{"compound": "chalcopyrite-type CuPN2", "system": "substitutional bismuth on the phosphorus site, 1 of 8 replaced", "method": "r2SCAN0", "calculated widest gap near the Fermi level [eV]": 2.502, "calculated gap between filled and empty levels [eV]": 2.502}
{"compound": "Ga3AlPAs3", "space_group": "#156", "system": "substitutional germanium on the phosphorus site, 1 of 4 replaced", "method": "hybrid DFT (HSE06)", "calculated widest gap near the Fermi level [eV]": 1.334, "calculated gap between filled and empty levels [eV]": 0.000}
{"compound": "MgZn7SSe7", "space_group": "Cm", "system": "neutral Mg-on-Zn antisite (site 5 of 5), 32-atom cell", "method": "CAM-B3LYP", "calculated widest gap near the Fermi level [eV]": 5.523, "calculated gap between filled and empty levels [eV]": 5.523}
{"compound": "ordered Hf0.5Zr0.5O2", "space_group": "#141", "system": "neutral zirconium-on-hafnium antisite, 24-atom simulation cell", "method": "LAK", "calculated widest gap near the Fermi level [eV]": 4.108, "calculated gap between filled and empty levels [eV]": 4.108}